First-principles data

amorphous SiO2 with 4.1 OH per nm², carrying the product of O-H* + MoCp2H2 → O-MoH(C5H5)2* + H2, reaction MoH(C5H5)2* + H2 → MoH2(C5H5)2* + H* (with that H on an atom that held the fragment), 1.45 nm² cell, gas at 10 Pa by transition-state theory on HSE06-D3(BJ)//r2SCAN+rVV10 (remark: not checked against measurements; a by-product's leaving isn't counted; a product has no bond to the surface, and might desorb; an approximate top, which may be no true saddle; one patch of a glass that a learned potential made; other bonds change too; the precursor's own reaction is doubtful; the product can fall back, so it assumes a further step that takes 1 s; the slab has a lower form) => base-10 logarithm of the per-site net rate in s⁻¹ at 150 °C, assuming no competing reactions -10.0, base-10 logarithm of the per-site net rate in s⁻¹ at 250 °C, assuming no competing reactions -7.7, base-10 logarithm of the per-site net rate in s⁻¹ at 350 °C, assuming no competing reactions -7.8, base-10 logarithm of the per-site net rate in s⁻¹ at 450 °C, assuming no competing reactions -8.2
amorphous oxide of Ga and Zn in the atomic ratio 2:1, O atom (bonded to 1 Ga and 2 Zn at 1.81 to 1.94 Å), defect-free, quenched sample 2 by r2SCAN with semicore states (remark: such values missed their lab check; a learned potential made the glass) => ¹⁷O quadrupole coupling constant (C_Q) -3.94 MHz
beta-Si3N4 (#176), C–H defect pair (C_Si–H_i), net spin 0 μB at charge +1 and 1 μB at charge 0 by HISS (remark: one charge is never the lowest (negative U); this method missed its lab check) => (+/0) CTL above the VBM 3.37 eV, (+/0) CTL below the CBM 3.26 eV
HfOF2 in the amorphous phase, reaction Hf(hfac)3* + F* + Hhfac(g) → Hf(hfac)4* + HF(g) at a top Hf atom (originally bonded to 6 F), 1.39 nm² cell by r2SCAN+rVV10 (remark: not checked against measurements; a state may be metastable; crowded by its periodic images; one site of one small amorphous model) => ligand uptake energy (negative = exothermic) 0.63 eV
Al_Ga with added H near the a-SiO2/a-InGaZnO4 interface, 2.6 Å into the amorphous InGaZnO4 from interface 1 by HSE (remark: one site in one model; not checked against measurements) => energy of reaction for passivation, atoms referenced to H2 molecules, Fermi energy at midgap of a-InGaZnO4 (negative = exothermic) -2.09 eV
amorphous SiBCN with 8% H (modelled as Si28B24N54C8H10), reaction Si-C + H2 → Si-H + H-C of one molecule with one Si-C bond, lowest found in a search over such bonds by PBE0-D3(BJ) on r2SCAN+rVV10 geometries (remark: barely checked against measurements; the glass is a bond-switching model; this glass's gap and easiest reactions may be those of defects; probably about 0.2 eV too low, to judge by coupled cluster on molecules; the attacked bond doesn't fully break) => E(TS) − E(free molecule) − E(empty glass) 0.79 eV
w-AlN, Si incorporated on the N sublattice, charge -1, atom: N with 4 Al at 1.85 to 1.90 Å, 3.2 Å from the defect by PBEsol ΔSCF on r2SCAN geometries (remark: such values missed their lab check) => N 1s core-level shift (CLS) referenced to the ideal bulk crystal -0.70 eV
amorphous Al2O3 with 7.2 OH per nm², F atom (bonded to Cl, and to Al of the surface) of intact adsorbed ClF3, coverage 0.90 per nm² by PBEsol ΔSCF on r2SCAN+rVV10 geometries (remark: its lab check passed, but had no case like this; one small patch, and a learned potential made the glass; the surface is metastable, as it has a lower form; at best metastable, as a reacted form is lower) => E_B(F 1s) (adsorbate-free surface E_vac = 0, calibrated to one experimental line) 689.80 eV
Ni3Lu2Si5 (#72), r2SCAN structure, axes c < a < b by LAK => average Fermi velocity 5.45 ×10⁵ m/s
SbBr3(ads) on clean Cu(111), coverage 1.14 per nm², intact by rev-vdW-DF2 (remark: at best metastable, as a reacted form is lower in r2SCAN+rVV10) => shortest adsorbate–surface Br–Cu distance 2.57 Å
L12 LuPt3 (Pm-3m), r2SCAN structure by PBEsol + Boltzmann transport with a constant relaxation time (remark: the same calculation in r2SCAN missed its lab check on Hall coefficients for a constant mean free path) => ordinary low-field Hall coefficient R_H at 295 K (negative for electrons) 2.55 ×10⁻¹⁰ m³/C
one Nb atom on free-standing monolayer h-BN with a single B vacancy by RPBE on r2SCAN+rVV10 geometries (remark: the same calculation in r2SCAN+rVV10 missed its lab check) => E_b at the lowest-energy site, relative to the free atom (positive = bound) 10.27 eV, energy of the transition state for crossing the sheet, with the free atom as zero -8.69 eV, energy change from an adatom on the pristine sheet to the most stable site -9.81 eV, E_TS for penetration vs. adatom on the pristine sheet -8.22 eV
YAl3N4 (Cm), In on Al's site, an ordered alloy, on the 2a site with 4 N neighbours at a mean 1.96 Å by HSE (remark: this charge state isn't settled) => shortest In–N separation, defect charge +1 2.13 Å, In dopant offset from the lattice site at q = +1 0.08 Å, shortest In–N separation, defect charge 0 2.15 Å, In dopant offset from the lattice site at q = 0 0.05 Å, shortest In–N separation, defect charge -2 2.26 Å, In dopant offset from the lattice site at q = -2 0.13 Å
4H-SiC, As–vacancy defect pair (As_Si–V_C), 4H polytype, charge +2, spin 1/2, on the hexagonal site of C and the hexagonal site of Si, about C3v symmetry, nucleus: Si with 4 C at 1.87 to 1.93 Å, 5.33 Å from the atom with the most spin, mean of 6 alike by HSE => spin density integrated over the atom's Voronoi cell 0.002 electrons
Si(001)/SiO2/HfO2 stack, Si atom (bonded to 1 H at 1.60 Å and 3 Si at 2.33 to 2.35 Å; bonded to the added H; 7.0 Å into the Si from the Si/SiO2 interface at the channel's lower face) at interstitial H (charge +1; 7.8 Å into the Si from the Si/SiO2 interface at the channel's lower face) in a stack by HSE06 ΔSCF (remark: atoms' shifts narrowly missed their lab check; one small model of the interface; the frozen core made Si's shifts 12% too large in test molecules) => ΔE_B(Si 2p) relative to the same atom in the defect-free system 1.05 eV
amorphous phase of In-Ga-Zn-O with 2:3:1 cation stoichiometry, O atom (bonded to 3 Ga; 3.76 Å from the defect) at an O vacancy holding two H (charge 0; as two H on metals; the missing O was bonded to 1 In and 2 Ga; nearest metals Ga at 1.8 Å, In at 2.1 Å, Ga at 2.5 Å, Zn at 3.3 Å and Ga at 3.4 Å) by r²SCAN (remark: not checked against measurements; a learned potential made the glass; with the core hole its sign may differ) => initial-state contribution to the O 1s binding energy shift from the average over O atoms in the defect-free film -0.89 eV, initial-state chemical shift of the O 1s XPS binding energy from the same atom's defect-free value -0.05 eV